Calculated properties

| Crystal | Functional | Remark | Doping limit in cm⁻³ (log10) |
|---|---|---|---|
| germanium containing 10^20.35 gallium atoms per cm³ and grown at 550 °C | VASP (PBEsol with hybrid band edges) | in holes, at the solubility limit | 20.33 |
| SnS, doped with 10^18.46 cm⁻³ Na, grown at 250 °C with anion share 1 | Our DFT code (r2SCAN) | in holes, at the solubility limit | 19.96 |
| tantalum-doped WSe2 with a dopant concentration of 10^19.3 cm⁻³, grown at 1100 °C and anion share 0.75 | Our DFT code (r2SCAN) | in holes, at the solubility limit | 21.01 |
| beryllium-doped GaAs with a dopant concentration of 10^18.45 cm⁻³, grown at 600 °C and anion share 0.52 | VASP (PBEsol with hybrid band edges) | in holes, at the solubility limit | 19.57 |
| magnesium-doped GaAs with a dopant concentration of 10^17.6 cm⁻³, grown at 600 °C and anion share 0.5 | VASP (PBEsol with hybrid band edges) | in holes, at the solubility limit | 17.85 |
| GaSb, doped with 10^18 cm⁻³ Zn, grown at 700 °C with anion share 0.45 | VASP (PBEsol with hybrid band edges) | in holes, at the solubility limit | 20.31 |
| beryllium-doped BP with a dopant concentration of 10^19.05 cm⁻³, grown at 1100 °C and anion share 0.5 | VASP (PBEsol) | in holes, at the solubility limit | 19.55 |
| ZnTe, doped with 10^17 cm⁻³ P, grown at 700 °C with anion share 0.4 | Our DFT code (r2SCAN) | in holes, at the solubility limit | 19.84 |
| GaSe, doped with 10^18 cm⁻³ Zn, grown at 900 °C with anion share 0.8 | VASP (PBEsol with hybrid band edges) | in holes, at the solubility limit | 15.47 |